Computed values

Within DFT-PBE, Ca₂K₅P₃ (space group I4/mmm) is found to have a lattice parameter a of 5.163 Å, a cell length c of 23.93 Å, a ρ of 1.919 g cm⁻³, an average nearest-neighbor distance of 3.238 Å and an avg. distance from Ca to its 4 NNs of 2.947 Å.
Within DFT-r2SCAN, a two-dimensional crystal of SnTiSe₄ (space group P2/m) (2-layer slab) is found to have a WF of 5.89 eV.
Substitutional B on the C site (next to 1 Si and 3 Sn) in SnSi₂C₃ (space group P3m1) (substituted fraction x = 1/12) was studied in TPSS, where its computed occupied-unoccupied gap equals 0.000 eV.
Ta4Co8Al3Ag (space group I4/mmm) was studied in DFT-PBE, where its V/N equals 13.3 Å3/atom.
Within PBE+D3(BJ), a sheet of Hf2VS4Se2 (space group Cm) (2 layers) (remark: doubtful) is found to have a WF of 5.77 eV.
Within DFT-HSE06, substitutional As on the S site (site 3 of 3) in a sheet of ordered Hf₀.₈Zr₀.₂S₂ (x_As = 5%) (remark: doubtful: the cells may be in different spin or electronic states, so their differences needn't come from the stated change) is found to have a computed max. energy gap near EF of 1.148 eV.
GeCSi₁₀ (space group Cm) was studied in DFT-r2SCAN, where its VRH shear modulus G equals 73.38 GPa, its Young's modulus (Voigt–Reuss–Hill average) equals 177.5 GPa, its highest Γ-point phonon frequency of the simulation cell equals 684.4 1/cm, its νH equals 0.209, its hardness (Vickers, empirical estimate) equals 11.08 GPa and its isotropic aggregate VP equals 8.565 km s⁻¹.
Within DFT-PBE, the (101̄0) surface plane of ordered Hg₀.₅Zn₀.₅Se (space group P6₃mc) (3.7 Å thick film) is found to have a valence band maximum below the vacuum level of 5.45 eV.
Within DFT (LDA), Ge₅Si (space group Imm2) is found to have a V/N of 21.4 Å3/atom.
K2AgAs (space group Cmcm) was studied in optB88-vdW, where its computed max. energy gap near EF equals 1.052 eV and its computed occupied-unoccupied gap equals 1.052 eV.
Within DFT-PBE, AgNi₂Pt₆Fe₃ (space group C2/m) is found to have an avg. distance from Ni to its 12 NNs of 2.712 Å and an avg. distance from Ag to its 12 NNs of 2.758 Å.
Within PBE+D3(BJ), ZrHf₂S₃Se₃ (space group Cm) is found to have a K0 of 37 GPa.